DFT results

Q: What does r2SCAN ΔSCF on r2SCAN+rVV10 geometries give for an O atom (bonded to C and Sn, and to 2 Cu of the surface) of intact adsorbed Sn(OMe)4 on pristine copper (111) substrate (at a coverage of 1.14/nm²) (remark: not checked against measurements; partly dissociated, with a bond stretched by over 18%)?
A: The core-level O 1s binding-energy shift (relative to O bonded to C and Sn in gaseous Sn(OMe)4, after adding the adsorbate-free surface's work function) is -1.94 eV, the initial-state part of the O 1s shift (relative to O bonded to C and Sn in gaseous Sn(OMe)4, after adding the adsorbate-free surface's work function) is 0.85 eV and the final-state (screening) part of the O 1s shift (relative to O bonded to C and Sn in gaseous Sn(OMe)4, after adding the adsorbate-free surface's work function) is -2.79 eV.

Q: What does PBEsol ΔSCF on r2SCAN+rVV10 geometries give for an O atom (in Cl2MoO2; bonded to Mo) of reacted MoO2Cl2 (turned into BrCl2MoO2 (with Br from the slab, on Si)) on Si(100)-(2×1) with the dangling bond of every dimer atom saturated by one Br (at a coverage of 0.85/nm²) (remark: not checked against measurements; other products may be lower; less sure, as electrons probably drifted into a level that the hole pulls down)?
A: The O 1s binding energy shift relative to O bonded to Mo in gas-phase MoO2Cl2 is -1.99 eV.

Task: estimate the r2SCAN ΔSCF result for an O atom (neighbours Ga at 1.86 Å (which has 4 O), Ga at 1.88 Å (4 O), Ga at 1.99 Å (5 O)) in amorphous Ga-Zn-O with Ga:Zn = 1:1 (undefected host, quenched structure no. 6) (remark: not checked against measurements; a learned potential made the glass).
Answer: ΔBE(O 1s) relative to the O mean in the defect-free film 0.26 eV

Q: What does r2SCAN ΔSCF give for an O atom (neighbours In at 2.04 Å (which has 5 O), In at 2.09 Å (6 O), In at 2.13 Å (5 O); 2.42 Å from the defect) at interstitial H (charge -1; as H on metal; nearest metals In at 1.8 Å, In at 2.0 Å, In at 3.0 Å, In at 3.4 Å and Ga at 3.5 Å) in amorphous In-Ga-O with In:Ga = 2:1 (remark: not checked against measurements; a learned potential made the glass; usually not the lowest form at this charge; includes a lasting rearrangement of the glass; without the cell's charged background, about 0.2 eV higher per unit of positive charge)?
A: The ΔBE(O 1s) relative to the O mean in the defect-free film is -0.47 eV.

Task: estimate the r2SCAN ΔSCF on r2SCAN+rVV10 geometries result for an O atom (bonded to N of the surface) of reacted O2 (split into O (on N) and O (on Si)) on amorphous Si2N2O with 1.7 NH2, 3.4 OH and 3.4 NH per nm² (coverage 0.85 per nm²) (remark: not checked against measurements; one small patch, and a learned potential made the glass; the surface is metastable, as it has a lower form; other products may be lower; less sure, as electrons probably drifted into a level that the hole pulls down).
Answer: O 1s chemical shift referenced to the oxygen atom bonded to 2 H in the free H2O molecule -1.93 eV and final-state effect on the O 1s core-electron binding energy shift from O bonded to 2 H in gaseous H2O -4.34 eV

Q: What does r2SCAN ΔSCF on HSE06 geometries give for an O atom (bonded to 2 Si at 1.60 Å with an angle of 164°; 5.5 Å from the defect's centre; 3.6 Å into the amorphous SiO2 from the interface) at interstitial H (charge +1; 4.8 Å into the amorphous SiO2 from the interface) in a stack of SiO2 on (001)-oriented Si0.75Ge0.25 strained to match the silicon lattice (remark: atoms' shifts narrowly missed their lab check; one small model of the interface; the alloy is an ordered stand-in)?
A: The O 1s core-level shift with respect to the mean binding energy in the interior of a-SiO2 without the defect is 0.53 eV.

Task: estimate the r2SCAN ΔSCF result for F_{O}–H_{i} in rhombohedral perovskite lanthanum aluminate (charge 0, atom: O with 2 Al at 1.87 to 1.94 Å and 4 La at 2.34 to 3.15 Å, 2.1 Å from the defect) (remark: such values missed their lab check).
Answer: ΔEB(O 1s) relative to the perfect crystal -0.41 eV, initial-state O 1s binding-energy shift with respect to the pristine crystal -0.33 eV and core-hole screening component of the oxygen 1s XPS chemical shift vs. the defect-free crystal -0.08 eV

Task: estimate the HSE06 ΔSCF on r2SCAN geometries result for Ge_{Zr}–Si_{Zr} in monoclinic zirconia (charge 0, atom: O with 1 Si at 1.67 Å and 2 Zr at 2.34 to 2.38 Å, 1.7 Å from the defect) (remark: such values missed their lab check).
Answer: O 1s core-level shift relative to the same site in the perfect crystal 0.21 eV and O 1s binding energy minus its site-averaged value in the defect-free lattice 0.45 eV